- monoclinic AgCdInSe₃ (Cm), Sn atom occupying an In lattice site (SnIn), in the growth environment that most promotes this defect: r2SCAN+rVV10 with HSE06 band edges formation energy in the +1 charge state with the Fermi level at the valence band maximum -0.07 eV, formation energy in the 0 charge state with the Fermi level at the valence band maximum 0.66 eV, formation energy in the -1 charge state with the Fermi level at the valence band maximum 1.93 eV
- monoclinic BiTeO₄ (C2), neutral O-site vacancy (VO), O-rich growth conditions, 4c site at fractional coordinates (0.07, 0.77, 0.41): r2SCAN formation energy before relaxation 3.28 eV, total magnetic moment change ΔM 0.0 μB
- monoclinic CoNi₅(100) surface (C2/m), 2 Ni termination above CoNi: r2SCAN surface relaxation Δz of the outer Ni atoms (relative to the slab center, outward positive) -0.06 angstrom
- hexagonal BaGeSi₃O₉(112̄0) surface (P6̄c2), a half-occupied layer of Si₂O₆ termination above Si: r2SCAN calculated E_gap at the surface 1.65 eV
- triclinic C₁₂H₁₂Br₂N₂Zn(011̄) surface (P1̄), H (out of CH₃) termination above CH (out of ZnCH₂), a half-occupied layer of C, N, 2 H (out of 3 H) and CH, from the bulk band edges: r2SCAN+rVV10 electron affinity 2.53 eV
- monoclinic ordered Mg₀.₈Zn₀.₂O(201) surface (C2/m), a half-occupied layer of Zn termination above O, from the bulk band edges: r2SCAN electron affinity 0.94 eV
- cubic C (Fd3̄m), NV center (NC–VC): HSE06 association energy (energy cost of separating the pair) for N_C⁺ + V_C⁰ → (N_C–V_C)⁺ 2.10 eV, association energy (energy cost of separating the pair) for N_C⁺ + V_C⁻ → (N_C–V_C)⁰ 3.47 eV, association energy (energy cost of separating the pair) for N_C⁰ + V_C⁻ → (N_C–V_C)⁻ 4.31 eV, association energy (energy cost of separating the pair) for N_C⁻ + V_C⁻ → (N_C–V_C)²⁻ 4.01 eV
- Ba2(BO3)Br (P-3m1), Ba vacancy, site 2d at 1/3 2/3 0.07: r2SCAN with HSE06 band edges (remark: further charges may be stable) double acceptor level (-/2-) above E_v 1.49 eV, double acceptor level (-/2-) below E_c 3.39 eV
- orthorhombic K₂LiAlP₂ (Ibam), interstitial H atom (Hᵢ): r2SCAN with HSE06 band edges transition level (+/-) above E_v 1.43 eV, transition level (+/-) below E_c 1.21 eV
- CoSeCl (P3m1): r2SCAN+rVV10 geometric thickness of one layer (without vdW radii) 2.63 angstrom, layer strain upon isolation from the bulk 0.0 %, bulk layer spacing d 5.86 angstrom, distance of closest approach between atoms of different layers 3.77 angstrom
- tetragonal LaNiSi (I4₁md), neutral Si-site vacancy (VSi), under silicon-rich conditions: r2SCAN formation energy before relaxation 2.76 eV, total magnetic moment change ΔM 0.0 μB
- Rb2PdI6 (Fm-3m), (111) surface, ending in RbI3 over Pd: r2SCAN+rVV10 surface energy σ 0.16 J/m2
- monoclinic AgZnInSe₃ (Cm), Ag on the Zn site (AgZn), in the growth environment that most promotes this defect: r2SCAN+rVV10 with HSE06 band edges ΔH_f (E_F = E_VBM + E_g/2) 0.25 eV
- Cu2ZrTe2S (C2/m), (20-1) surface, ending in TeS over Zr: r2SCAN tensile surface stress τ averaged over in-plane directions 0.4 N/m
- Cu₂CdSn₀.₂₅Ge₀.₇₅Se₄ (I4̄2m), random substitutional alloy: HSE06 calculated energy gap including spin-orbit interaction 0.77 eV, calculated bowing constant of the band gap 0.06 eV
- zinc-blende InP (F-43m), P vacancy: HSE06 transition level (3+/+) above E_v 0.29 eV, transition level (3+/+) below E_c 1.06 eV, transition level (+/-) above E_v 1.08 eV, transition level (+/-) below E_c 0.27 eV
- C12H16CaK2N12O16 (C2/m), (22-1) surface, ending in HO (out of HON) over H (out of C2H2ON), CN (out of CHN), HO2, half a plane of K2C2, HON, H (out of CHN), C2HON (out of C2H2ON), N (out of HON) and CHON: r2SCAN+rVV10 surface energy σ 0.28 J/m2
- tetragonal CaNiCoF₆(110) surface (P4₂nm), 2 F termination above F: r2SCAN+U occupied surface-state energy referenced to the valence band top 0.41 eV, energy of the lowest unoccupied surface state below the CBM 0.60 eV, tensile surface stress τ averaged over in-plane directions 0.8 N/m
- Sn4Se3S2 (C2/m), (20-1) surface, ending in Se over Sn: r2SCAN+rVV10 tensile surface stress τ averaged over in-plane directions 0.7 N/m
- tetragonal Ti₄TaN₄(101) surface (I4/m), Ti termination above N and Ti: r2SCAN tensile surface stress τ averaged over in-plane directions -0.1 N/m
- rhombohedral Ti₄C₃O(011̄8) surface (R3̄m), Ti₄C₃O termination above Ti₄C₃O: r2SCAN tensile surface stress τ averaged over in-plane directions 3.6 N/m
- hexagonal Y₆FeSb₂(101̄0) surface (P6̄2m), Y termination above Sb and Y: r2SCAN+rVV10 vacuum work function 3.12 eV
- rhombohedral ZnPtF₆(0001) surface (R3̄), a half-occupied layer of Zn termination above 3 F, from the bulk band edges: HSE06 electron affinity 6.55 eV
- cubic Nd₃Au₃Bi₄(211) surface (I4̄3d), Au termination above Bi, from the bulk band edges: HSE06 (remark: 4f levels left out) ionization potential (IP) 4.80 eV